{"formula": "B2 IrGa", "xc": "r2SCAN, from the Fermi surface", "mean plasma energy ħω_p [eV]": 4.84}